We ran r2SCAN+rVV10 on an M-phase (P21/c) HfO₂ (-101) film with 8 layers of metal ions and vacuum on both sides (with 1 × (O replaced by NH) on each face per 35 Å² cell) (remark: not checked against measurements) and found that its spacing between cation layers 1 and 2 (counted from the surface, mean of both faces) is 1.801 Å, its spacing between cation layers 2 and 3 (counted from the surface, mean of both faces) is 1.969 Å, its spacing between cation layers 3 and 4 (counted from the surface, mean of both faces) is 1.982 Å and its spacing between cation layers 4 and 5 (counted from the surface, mean of both faces) is 1.950 Å.
We ran r2SCAN+rVV10 on a free-standing (001) film of 6 cation layers cut from polar orthorhombic (Pca21) ZrO2 (polar axis c, with 1 × (F⁻ added on the positive face and O replaced by F on the negative face) per 27 Å² cell) (remark: not checked against measurements) and found that its spacing between cation layers 1 and 2 (counted from the polarization's positive face) is 2.406 Å, its spacing between cation layers 2 and 3 (counted from the polarization's positive face) is 2.521 Å, its spacing between cation layers 3 and 4 (counted from the polarization's positive face) is 2.525 Å, its spacing between cation layers 4 and 5 (counted from the polarization's positive face) is 2.553 Å and its spacing between cation layers 5 and 6 (counted from the polarization's positive face) is 2.516 Å.
We ran r2SCAN+rVV10 on a free-standing (100) slab of polar orthorhombic (Pca21) Hf₀.₅Zr₀.₅O₂ with 6 cation layers (polar axis c, Hf and Zr in alternate planes, with 1 × (O added as a peroxide) on each face per 26 Å² cell) (remark: not checked against measurements) and found that its spacing between cation layers 1 and 2 (counted from the polarization's positive face) is 2.626 Å, its spacing between cation layers 2 and 3 (counted from the polarization's positive face) is 2.643 Å, its spacing between cation layers 3 and 4 (counted from the polarization's positive face) is 2.636 Å, its spacing between cation layers 4 and 5 (counted from the polarization's positive face) is 2.643 Å and its spacing between cation layers 5 and 6 (counted from the polarization's positive face) is 2.639 Å.